| Compound | Symmetry | Case | Functional | Remark | Substitution energy [eV] |
|---|---|---|---|---|---|
| corundum-type Ti$_{2}$O$_{3}$ | R-3c | Ir$_{\mathrm{Ti}}$ defect, substituted fraction x = 1/16 | r2SCAN | - | 7.14 |
| tetragonal Zr$_{3}$Al$_{2}$ intermetallic | P4$_{2}$/mnm | Hf$_{\mathrm{Zr}}$ defect (site 2 of 3), substituted fraction x = 1/24 | rMS-RPBEl | doubtful: it includes the strain energy of another functional's geometry | 0.20 |
| monoclinic ordered PbSe$_{0.5}$Te$_{0.5}$ | P2/m | I$_{\mathrm{Se}}$ defect (site 2 of 2), substituted fraction x = 1/6 | r2SCAN | - | 0.52 |
| Heusler AlCu$_{2}$Ti | - | Ni$_{\mathrm{Cu}}$ defect, substituted fraction x = 1/16 | optB86b-vdW | doubtful: it includes the strain energy of another functional's geometry | -0.76 |
| β-AlAgO$_{2}$ | - | Br$_{\mathrm{O}}$ defect (2-fold site), substituted fraction x = 1/16 | MACE-MPA-0+D3(BJ) (machine-learned potential) | - | 2.89 |
| SrMg4AgZn2 | R-3m | Cd substituting for Ag, 1 in 4 | AM05 | doubtful: it includes the strain energy of another functional's geometry | 0.23 |
| cubic manganese iron silicide MnFeSi$_{2}$ | Fm-3m | Ni$_{\mathrm{Mn}}$ defect, substituted fraction x = 1/8 | PBEsol | - | -0.28 |
| half-Heusler BiNiZr | - | Pt$_{\mathrm{Ni}}$ defect, substituted fraction x = 1/8 | r2SCAN | - | -0.74 |
| tetragonal ScHfRuCo intermetallic | P4mm | Zr$_{\mathrm{Hf}}$ defect, substituted fraction x = 1/8 | PBEsol | - | 0.22 |
| Ru4Rh5 | I4/mmm | Fe substituting for Rh (next to 8 Rh and 4 Ru), 1 in 15 | r2SCAN+rVV10 | - | 0.26 |
| ScZr4TiSi4 | P4/m | Ga substituting for Si, 1 in 16 | HSE06 | - | 0.80 |
| monoclinic Al$_{6}$N$_{3}$P$_{2}$As | Pm | Sn$_{\mathrm{As}}$ defect, substituted fraction x = 1/4 | r2SCAN+D3(BJ) | - | 2.77 |